Simulation summary

- K2ScTlF6 (space group R3, #146): PET-MAD-S 1.6+D3(BJ) (machine-learned potential) (remark: without LO-TO splitting) maximum zone-center phonon frequency (no LO-TO splitting) 533 cm-1
- Pb3CdSSe3 (space group P4mm), -0.5% biaxial strain in the (001) plane: WC mean atomic volume 26.6 A^3/atom
- Sr2Cu2Al (space group R-3m, #166), -2.4% biaxial strain parallel to (0001): OFR2 electronic DOS in a window of about ±0.2 eV centered on the Fermi energy 0.680 states/eV per atom
- Li2CN2 (dilithium cyanamide) (space group I4/mmm, #139): HSE06@PBE calculated energy gap 4.83 eV